We ran r²SCAN on trigonal Fr3Am(PO4)2 (P-3m1) and found that its formation energy is -2.60 eV/atom.
When Na2UZr2S6 (C2/m) is calculated with r²SCAN, the nearest neighbours (Zr–S) is 2.61 Å, the nearest neighbours (U–S) is 2.75 Å and the nearest neighbours (Na–S) is 2.82 Å.
We ran r²SCAN on dhcp cobalt (P6_3/mmc) and found that its electrons per atom (filled shells, Co 3d) is 7.8 and its band centre from the Fermi level (filled shells, Co 3d) is -2.82 eV.
We ran r2SCAN+rVV10 shifted to the HSE06 gap on K2GeSeS2 (C2/m) and found that its onset of direct absorption at 1 per μm is 3.38 eV, its theoretical onset above band gap is 0.56 eV, its onset of direct absorption at 10 per μm is 4.10 eV, its direct absorption at 589 nm is 0.00 per μm and its efficiency of an ideal solar cell 0.5 μm thick by direct absorption is 1.8 %.